DFT results

Q: What does Boltzmann equation in r2SCAN, with Ag's mass set to 300 give for orthorhombic AgInMg₂S₄ (Pmn2₁) (temperature: 300, mass of: Ag, mass: 300.0)?
A: The share of the lattice thermal conductivity that is tunnelling between modes at 300 K by the Boltzmann equation in r2SCAN, with one element's mass changed is 6.29 %, the share of the heat-carrying phonons' scattering that is by four-phonon collisions at 300 K by the Boltzmann equation in r2SCAN, with one element's mass changed is 22.3 %, the free path beyond which half of the heat is carried at 300 K by the Boltzmann equation in r2SCAN, with one element's mass changed is 48.6 nm, the lattice thermal conductivity along a at 300 K by the Boltzmann equation in r2SCAN, with one element's mass changed is 2.78 W/(m K), the lattice thermal conductivity along b at 300 K by the Boltzmann equation in r2SCAN, with one element's mass changed is 1.68 W/(m K) and the lattice thermal conductivity along c at 300 K by the Boltzmann equation in r2SCAN, with one element's mass changed is 2.03 W/(m K).

Task: estimate the r²SCAN result for orthorhombic MgPd₂ (Pnma).
Answer: formation energy -0.59 eV per atom

Task: estimate the r²SCAN result for monoclinic Ga₄LaNd₃O₁₂ (Pm).
Answer: lattice thermal conductivity in its best direction at 300 K by the Boltzmann equation in r2SCAN 6.33 W/(m K)

Q: What does r2SCAN+rVV10 give for La3CuSnSe7 (P63)?
A: The lattice thermal conductivity in its best direction at 300 K by the Boltzmann equation in r2SCAN is 1.34 W/(m K).

Task: estimate the HSE06 result for CaB2C2 (I4/mcm).
Answer: strongest Raman line above 50 cm⁻¹ in HSE06 927 cm⁻¹, scattering efficiency of the strongest Raman line above 50 cm⁻¹ in HSE06 15422.1 10⁻⁹ per cm and steradian, scattering efficiency of all the Raman lines above 50 cm⁻¹, longitudinal ones aside, in HSE06 18676.8 10⁻⁹ per cm and steradian, share of the strongest Raman line in the spectrum's area, in HSE06 83 % and highest vibration at Γ, without the longitudinal shift, in HSE06 1322 cm⁻¹

Task: estimate the r²SCAN result for rhombohedral C₂N₂TaZr₃ (R-3m).
Answer: phonon-limited resistivity at 300 K along the best direction in r2SCAN 18.43 μΩ cm

Q: What does r²SCAN give for monoclinic GeNa₂S₃ (P2₁/c)?
A: The magnetic moment is 0.00 μB per atom.

Q: What does r²SCAN give for the (112) face of monoclinic O₂Sc₅ (C2/c)?
A: The work function is 3.24 eV.

Q: What does r²SCAN give for rhombohedral HfN₄Zr₃ (R-3m)?
A: The volume is 11.9 Å³ per atom.

Task: estimate the r2SCAN+rVV10 result for orthorhombic CdMgSe₂ (Pna2₁) (temperature: 300).
Answer: lattice thermal conductivity along c at 300 K by the Boltzmann equation in r2SCAN 4.73 W/(m K)

Task: estimate the r²SCAN result for orthorhombic O₇SeTe₂ (Pmn2₁).
Answer: volume 15.7 Å³ per atom

Q: What does r2SCAN+rVV10 give for the (110) face of tetragonal AsBiGa₂ (I-42d)?
A: The surface energy is 0.64 J/m².